Task: estimate the DD-r2SCAN result for the Mg-Ti pair (Mg_Si–Ti_Si) in 4H-carborundum in P63mc, hexagonal (ground-state configuration in each charge state) (remark: the spin is unsure; not checked against measurements).
Answer: (−1/0) defect level above the top of the valence band 0.80 eV, pressure coefficient of the (0/-1) charge transition level with respect to the valence band edge 1 meV/GPa and pressure coefficient of the (0/-1) transition level relative to the conduction band, as depth below the CBM 2 meV/GPa